First-principles data

* Hf2RuRh in Fm-3m, Pd substituting for Rh, 1 in 8: AM05 density of states within about 0.4 eV of the Fermi level 0.729 states/eV per atom
* PdPtSn in P-62m: HSE06 (remark: doubtful) density of states within about 0.4 eV of the Fermi level 0.218 states/eV per atom
* Sc3Te4 in Pbam: r2SCAN density of states within about 0.4 eV of the Fermi level 0.383 states/eV per atom
* BaGeIn in P3m1, neutral Ge on the In site (Ge_In), simulation box of 27 atoms: PBEsol density of states within about 0.4 eV of the Fermi level 0.464 states/eV per atom
* Ga2ScY2 in P4/mbm, Gd atom occupying an Y lattice site (Gd_Y), substituted fraction x = 1/12: HSE06 density of states within about 0.4 eV of the Fermi level 0.664 states/eV per atom, spin polarisation near the Fermi level -2.13 %, net spin moment of the cell 7.202 μB, largest spin moment on one atom 7.208 μB
* LaMgSn6 in P4/mmm, neutral vacant La site (Va_La), simulation box of 32 atoms: r2SCAN density of states within about 0.4 eV of the Fermi level 0.442 states/eV per atom
* ordered PtSSe0.75Te0.25 in Pm, neutral vacant S site (Va_S) (site 3 of 4), simulation box of 24 atoms: r²SCAN+D3(BJ)-ATM density of states within about 0.4 eV of the Fermi level 0.267 states/eV per atom
* LiPdH in P4/mmm, neutral Li vacancy, 48-atom cell: r2SCAN density of states within about 0.4 eV of the Fermi level 0.126 states/eV per atom